DFT results

Formula; Space group; Theory; Remark; Result
KAgSe; #129; r²SCAN+rVV10; or more; highest hole effective mass in any crystal direction 50 m₀
ScIrAs; #62; r²SCAN; -; "degree of current spin polarization (negative when minority-spin dominated) 0.0 %; smallest principal plasma frequency 2.05 eV; intraband plasma frequency maximised over crystal directions 3.07 eV; resistivity scaling figure of merit ρ0 × λ 21.7 10⁻¹⁶ Ω m²; resistivity × electron MFP, best axis 16.9 10⁻¹⁶ Ω m²; resistivity–mean free path product along the least favorable axis 39.2 10⁻¹⁶ Ω m²"
CsCl-type PdBe; -; GGA-PBEsol; -; 300 K nanowire resistivity for a square cross section 8 nm on a side 24.2 μΩ-cm
SmBiV₂O₈; #214; r²SCAN; 4f moments left out; total magnetic moment per atom 0.00 μB per atom